Sr2Au6Pb (space group Fm-3m) by PET-MAD-S 1.6 (machine-learned potential) => polycrystalline longitudinal sound velocity 2.566 km/s, shear sound speed (polycrystalline) 0.994 km/s, elastic-constant Debye temperature TD 114.7 K